First-principles data

Zr<sub>6</sub>FeCl<sub>15</sub> (space group Im-3m) by r2SCAN+rVV10 -> V/N 24.0 A^3/atom